Computed values

Q: What does PBEsol give for rhombohedral CaMnF6 [R-3, no. 148] (+1% equibiaxial strain in (0001))?
A: The lowest optical phonon at the zone centre (negative if imaginary) is 71.23 cm⁻¹.

Q: What does r2SCAN give for SrCu2SiS3Se [P1]?
A: The longest distance from Se to its first shell of neighbours is 2.360 Å.

Q: What does vdW-DF2 give for tetragonal Sc3OsRuAu [I4/mmm, no. 139] (remark: doubtful: it includes the strain energy of another functional's geometry)?
A: The energy of mixing from Sc3Ru2Au and Sc3Os2Au in the P4/mmm structure is -2.908 meV/atom.

Task: estimate the PBEsol result for orthorhombic PbCd4Se5 [Imm2, no. 44].
Answer: mean electron mass 0.60 electron masses

Task: estimate the PBEsol result for Cu2GaAlSe4 [I-42m] (remark: doubtful: the gap is so narrow that the bands may be inverted).
Answer: mean electron mass 0.05 electron masses

Task: estimate the PET-OMat-S (machine-learned potential) result for δ-WN [P-6m2, no. 187] (+0.75% shear, axes [0001] and [1-100]) (remark: without LO-TO splitting).
Answer: top optical phonon 393 cm⁻¹

Q: What does BEEF-vdW give for trigonal ZrPt2S2Te4 [P3m1, no. 156] (+0.75% equibiaxial strain in (0001))?
A: The volume is 26.0 Å³ per atom.

Q: What does HSE06 give for monoclinic BeZnTeSe [Cc, no. 9]?
A: The theoretical band gap is 3.00 eV.

Q: What does LDA give for monoclinic Ge2PtSe2S4 [Cm, no. 8]?
A: The mean electron mass is 0.45 electron masses.

Q: What does r2SCAN give for trigonal CaAl2SiSn [P3m1, no. 156] (keeping the SrAl2SiSn lattice)?
A: The resistivity times mean free path, ρλ (along c) is 142.0 10⁻¹⁶ Ω m².

Task: estimate the r2SCAN result for double perovskite Ba2ScNbO6 [Fm-3m] (at 8 GPa).
Answer: volume 13.4 Å³ per atom

Q: What does PET-OMAD-S (machine-learned potential) give for rhombohedral Ge5SSe3Te [R3m, no. 160] (remark: without LO-TO splitting)?
A: The top optical phonon is 243 cm⁻¹.

Q: What does PBEsol give for tetragonal NbTiGe [I4/mmm, no. 139] (remark: without LO-TO splitting)?
A: The top optical phonon is 378 cm⁻¹.

Task: estimate the LAK result for Hf3ZrRh2 [P4mm].
Answer: density of states within about 0.4 eV of the Fermi level 0.677 states/eV per atom

Task: estimate the r²SCAN+D3(BJ) result for monoclinic Cd4S3Se [Cm, no. 8].
Answer: theoretical smallest direct gap 1.408 eV

Task: estimate the PBEsol result for orthorhombic In4AlP4Sb [Imm2, no. 44] (remark: doubtful: the gap is so narrow that the bands may be inverted).
Answer: mean electron mass 0.05 electron masses

Q: What does r2SCAN give for trigonal TlGeGaF6 [P3, no. 143] (keeping the TlSnGaF6 lattice) (remark: doubtful)?
A: The mean electronic relative permittivity is 2.628, the long-wavelength refractive index (mean over directions) is 1.621 and the birefringence (extraordinary less ordinary index) is -0.058.

Q: What does r2SCAN give for tetragonal CuTlSe2 [P-4m2, no. 115]?
A: The theoretical band gap is 0.00 eV.

Q: What does r²SCAN+rVV10 give for YZn3Cu2 [Cmmm]?
A: The energy of formation is -0.30 eV per atom.

Task: estimate the HSE06 result for monoclinic VTiCN [P2/m, no. 10].
Answer: theoretical band gap 0.00 eV

Task: estimate the r2SCAN result for tetragonal HfTi2Pt4P4 [I-42m, no. 121].
Answer: hole mass (harmonic mean over directions) 0.487 m_e

Q: What does PBEsol give for BaMg2Ag2 [I4/mmm]?
A: The elastic constant C33 is 60.65 GPa, the elastic constant C44 is 18.63 GPa, the Poisson's ratio (Hill average) is 0.336, the longitudinal speed of sound in a polycrystal is 3.411 km/s, the transverse speed of sound in a polycrystal is 1.696 km/s and the elastic Debye temperature is 192.3 K.

Q: What does r2SCAN give for cubic CdO [Fm-3m, no. 225]?
A: The shear modulus (Hill average) is 53.90 GPa, the Young's modulus (Hill average) is 144.4 GPa, the elastic constant C11 is 226.5 GPa, the elastic constant C12 is 111.7 GPa, the elastic constant C44 is 51.67 GPa and the Poisson's ratio (Hill average) is 0.340.

Q: What does OFR2 give for hexagonal AuZnIn2 [P6_3/mmc, no. 194]?
A: The theoretical band gap is 0.00 eV.